Task: estimate the DFT (r2SCAN) result for Bi<sub>2</sub>CaO<sub>6</sub>Rh (#14).
Answer: volume 14 Å³/atom

Q: What does DFT (r2SCAN) give for Na<sub>3</sub>NbPb<sub>2</sub>S<sub>6</sub> (#12)?
A: The volume is 23 Å³/atom.

Q: What does DFT (r2SCAN) give for BaScF6 (R-3m)?
A: The volume is 15 Å³/atom.

Task: estimate the r²SCAN+rVV10 result for KZnAsSe3 (P21/m).
Answer: volume 26 Å³/atom

Q: What does DFT (r2SCAN) give for ZrWGe (Pnma)?
A: The volume is 17 Å³/atom.

Q: What does DFT (r2SCAN) give for V12MnSi3 (Pmmm)?
A: The volume is 13 Å³/atom.

Task: estimate the DFT (r2SCAN) result for Au<sub>3</sub>CaLa<sub>2</sub> (#65).
Answer: volume 26 Å³/atom

Q: What does DFT (r2SCAN) give for BaIrMgZn<sub>2</sub> (#123)?
A: The volume is 24 Å³/atom.

Q: What does r²SCAN+rVV10 give for K<sub>2</sub>SrTe<sub>4</sub>Zr (#10)?
A: The volume is 35 Å³/atom.

Q: What does r²SCAN+rVV10 give for SmAm4Se5 (R-3m)?
A: The volume is 26 Å³/atom.

Q: What does DFT (r2SCAN) give for AlMnRuTa (#99)?
A: The volume is 14 Å³/atom.

Q: What does r²SCAN+rVV10 give for ordered NaBr<sub>0.75</sub>Cl<sub>0.25</sub> (#221)?
A: The volume is 25 Å³/atom.